Calculated properties

Q: What does r²SCAN give for an O atom (bonded to 1 In and 3 Zn; 2.98 Å from the defect) at an O vacancy holding one H (charge +1; as H on metal; the missing O was bonded to 2 In and 2 Zn; nearest metals In at 1.9 Å, Zn at 1.9 Å, In at 2.4 Å, Zn at 2.4 Å and Zn at 3.7 Å) in amorphous multicomponent oxide with In, Ga and Zn cations in a mole ratio of 2:1:3 (remark: such values missed their lab check; a learned potential made the glass)?
A: The ¹⁷O quadrupole coupling C_Q (eQV_zz/h) is -2.69 MHz and the EFG asymmetry parameter η is 0.48.

Task: estimate the ωB97M-V/C-PCM//B3LYP-D4 result for aqueous Sc-N scission with H3PO4 as the etching species (Sc(OH)2(H2O)-NHSc(OH)2(H2O) cluster for ScN) (plus 3 explicit H2O, etchant conc. 1 M, route beginning with attachment of the incoming group to the metal) (remark: this method missed its lab check; no saddle was found, so a constrained structure stands in for it; includes the metal's uptake of water; the metal may hold too few waters; forms with a further bridge, which can be much lower, were left out).
Answer: relative Gibbs energy of TS3 (Sc-N scission, 25 °C, separated reactants = 0) -100.7 kJ mol⁻¹